PBEsol predicts that ordered Sc<sub>0.5</sub>In<sub>0.25</sub>Al<sub>0.25</sub>N in P2/m, no. 10 has a theoretical largest gap near E<sub>F</sub> of 1.352 eV and a theoretical energy separation between the highest filled and lowest empty states of 1.352 eV. r2SCAN gives AlGa<sub>2</sub>As<sub>3</sub> in P1, no. 1 a theoretical largest gap near E<sub>F</sub> of 1.341 eV and a theoretical energy separation between the highest filled and lowest empty states of 1.341 eV. PBEsol+U gives Ti<sub>2</sub>ZrPb<sub>3</sub>O<sub>9</sub> in Pmm2, no. 25 a theoretical largest gap near E<sub>F</sub> of 2.368 eV and a theoretical energy separation between the highest filled and lowest empty states of 2.368 eV. PBEsol gives Sb<sub>Ge</sub> (site 1 of 3) in ordered Ge<sub>1.5</sub>Si<sub>1.5</sub>N<sub>4</sub> in Cc, no. 9 (1/6 substitution) a theoretical largest gap near E<sub>F</sub> of 1.216 eV and a theoretical energy separation between the highest filled and lowest empty states of 0.000 eV. As measured, undoped La2O3 (P-3m1) has a band gap of 6.0 eV (approximate). HSE06 predicts that N substituting for O (4-fold site) in hexagonal La2O3 in P-3m1 (1 in 18) has a theoretical largest gap near E<sub>F</sub> of 3.694 eV, a theoretical energy separation between the highest filled and lowest empty states of 0.000 eV, a total magnetic moment per cell of 1 μ_B and a largest on-site spin moment of 0.730 μ_B. PBE gives a neutral Se-on-Te antisite in a sheet of InGaSeTe (36-atom cell) a theoretical largest gap near E<sub>F</sub> of 1.394 eV and a theoretical energy separation between the highest filled and lowest empty states of 1.394 eV. r2SCAN+D3(BJ)+SOC gives Ge<sub>Ga</sub> (next to 1 N and 3 P) in Al<sub>2</sub>Ga<sub>4</sub>P<sub>5</sub>N in C2, no. 5 (Ge doping level: 25%) (remark: doubtful: the cells may differ in a second way, such as a distortion that only some of them made, so their differences needn't come from the stated change) a theoretical largest gap near E<sub>F</sub> of 0.419 eV. PBE0 predicts that WMoS3Se in P3m1 has a theoretical largest gap near E<sub>F</sub> of 2.191 eV and a theoretical energy separation between the highest filled and lowest empty states of 2.191 eV.